Calculated properties

Calculations on a Zn atom (bonded to 3 O; 3.45 Å from the defect) at an O vacancy holding one H (charge -1; as H on metal; the missing O was bonded to 4 Zn; nearest metals Zn at 1.6 Å, Zn at 1.8 Å, Zn at 2.1 Å, Zn at 2.3 Å and Zn at 3.1 Å) in a-Ga-Zn-O (cation ratio Ga:Zn = 1:5) with LAK on r2SCAN geometries (remark: such values missed their lab check; a learned potential made the glass; it may ionize in a larger cell; metals trap two of the electrons, and in HSE06 such forms are almost never as stable as charge +1) yield a quadrupole coupling C_Q of ⁶⁷Zn of 50.9 MHz. With LAK on r2SCAN geometries, we obtain for a Zn atom (bonded to 4 O at 1.90 to 2.10 Å) in a-Ga-Zn-O (cation ratio Ga:Zn = 1:2) (non-defective cell, melt-quench realization 7) (remark: such values missed their lab check; a learned potential made the glass; the sign means little, as η is near 1) a quadrupole coupling C_Q of ⁶⁷Zn of 19.4 MHz. Calculations on a Zn atom (bonded to 4 O; 3.56 Å from the defect) at an O vacancy holding two H (charge 0; as two H on metals; the missing O was bonded to 2 In and 2 Zn; nearest metals In at 2.2 Å, In at 2.2 Å, Zn at 2.4 Å, Zn at 3.1 Å and Zn at 3.1 Å) in a-InGaZnO (In:Ga:Zn = 2:1:3) with r²SCAN (remark: such values missed their lab check; a learned potential made the glass) yield a quadrupole coupling C_Q of ⁶⁷Zn of 22.3 MHz and a field-gradient asymmetry η of 0.81. Calculations on a Zn atom (bonded to 4 O; 3.96 Å from the defect) at an O vacancy holding one H (charge -1; as H on metal; the missing O was bonded to 2 Ga and 1 Zn; nearest metals Ga at 1.4 Å, Zn at 1.8 Å, Ga at 2.2 Å, Ga at 3.1 Å and Ga at 3.2 Å) in a-Ga-Zn-O (cation ratio Ga:Zn = 2:1) with HSE06 on r2SCAN geometries (remark: such values missed their lab check; a learned potential made the glass; metals trap two of the electrons) yield a quadrupole coupling C_Q of ⁶⁷Zn of 14.6 MHz. With HSE06 on r2SCAN geometries, we obtain for a Zn atom (bonded to 4 O; 3.85 Å from the defect) at an O vacancy (charge +2; the missing O was bonded to 4 Zn; nearest metals Zn at 1.8 Å, Zn at 1.9 Å, Zn at 2.0 Å, Zn at 2.1 Å and Zn at 3.0 Å) in amorphous In-Zn oxide (In:Zn = 1:3) (remark: such values missed their lab check; a learned potential made the glass) a quadrupole coupling C_Q of ⁶⁷Zn of -22.4 MHz. Calculations on a Zn atom (with a share of the trapped electrons; neighbours O at 2.05, 2.14 and 2.26 Å; nearest metal Zn at 2.42 Å; 4.21 Å from the defect) at an O vacancy holding one H (charge -1; as H on metal; the missing O was bonded to 1 Ga and 2 Zn; nearest metals Ga at 1.7 Å, Zn at 2.0 Å, Zn at 2.3 Å, Zn at 2.8 Å and Ga at 3.6 Å) in a-Ga-Zn-O (cation ratio Ga:Zn = 1:1) with LAK on r2SCAN geometries (remark: such values missed their lab check; a learned potential made the glass; it may ionize in a larger cell; metals trap two of the electrons) yield a quadrupole coupling C_Q of ⁶⁷Zn of 26.6 MHz and a field-gradient asymmetry η of 0.72. Calculations on a Zn atom (bonded to 4 O; 3.38 Å from the defect) at an O vacancy holding one H (charge +1; as H on metal; the missing O was bonded to 4 Zn; nearest metals Zn at 1.8 Å, Zn at 1.8 Å, Zn at 2.0 Å, Zn at 2.4 Å and Zn at 3.1 Å) in a-In-Zn-O (cation ratio In:Zn = 1:2) with HSE06 on r2SCAN geometries (remark: such values missed their lab check; a learned potential made the glass) yield a quadrupole coupling C_Q of ⁶⁷Zn of -6.1 MHz.